First-principles data

the product-complex minimum on the gas-phase potential energy surface for the protolysis Pt(NH2)2F4 + NH3 → Pt(NH2)3F3 + HF (spin-zero state) was studied in ωB97X-D3(BJ) (remark: spin-contaminated), where its additional inter-reactant F–H bond distance equals 1.54 Å, its MBO(F–H) for the additional bond between reactants 1 and 2 equals 0.13, its d(N–N) of the additional bond between the reactants equals 3.94 Å, its MBO of the additional inter-reactant N–N bond equals 0.16, its Hirshfeld partial charge summed over the first reactant's atoms equals -0.30 e and its unsigned net spin population on reactant 1's atoms equals 0.74. Within ωB97X-D3(BJ), the reactant complex for gas-phase oxidative addition of HF to RhCl(PF3) to give RhHClF(PF3) (triplet spin state) is found to have a r(F–H) of the scissile bond of 0.96 Å, a Mayer bond order (MBO) of the F–H bond cleaved during the reaction of 0.85, a distance between the Rh and F atoms that become bonded in the reaction of 2.57 Å, a Mayer bond order for the rhodium–fluorine bond established in the course of the reaction of 0.15, a distance between the Rh and H atoms that become bonded in the reaction of 2.52 Å and a Mayer bond order for the rhodium–hydrogen bond established in the course of the reaction of 0.00. the transition state of the gas-phase oxidative addition RhCl3 + HF → RhHCl3F (triplet path) was studied in ωB97X-D3(BJ), where its breaking fluorine–hydrogen bond distance equals 1.60 Å, its Mayer bond order of the breaking F–H bond equals 0.16, its r_Rh–F (forming bond) equals 1.95 Å, its MBO(Rh···F) for the bond being formed equals 0.59, its r_Rh–H (forming bond) equals 1.53 Å and its MBO(Rh···H) for the bond being formed equals 0.73.